First-principles data

crystal	system	functional	energy difference ΔE with respect to the unstrained lattice [meV per atom]	avg. in-plane σ2D (tension > 0) [N/m]
MgP2SnS6	sheet, +0.8% biaxial strain in its plane	PET-MAD-S 1.6 (machine-learned potential)	0.849	0.496